Simulation summary

r²SCAN+rVV10 predicts that a shorted capacitor of wurtzite Ga0.67Sc0.33N (0001) between Au(111) electrodes (8 cation planes thick, ordered alloy with zigzag chains of the rarer cation, fcc Au strained to fit the film, abrupt single-domain model, planes counted from the interface that the polarization points away from) (remark: not checked against measurements) has an out-of-plane polar offset Δz(cation–anion) at cation plane 7 of 0.55 Å and an out-of-plane polar offset Δz(cation–anion) at cation plane 8 of 0.62 Å.

r²SCAN+rVV10 predicts that a parallel-plate capacitor of wurtzite-type Ga$_{0.67}$Sc$_{0.33}$N(0001) with both Rh(111) plates grounded (8-cation-plane alloy film, zigzag-chain minority-cation order, Rh (fcc) strained to match, abrupt contacts, single-domain state, planes indexed from the contact P points away from) (remark: not checked against measurements) has an out-of-plane polar offset Δz(cation–anion) at cation plane 7 of 0.58 Å and an out-of-plane polar offset Δz(cation–anion) at cation plane 8 of 0.64 Å.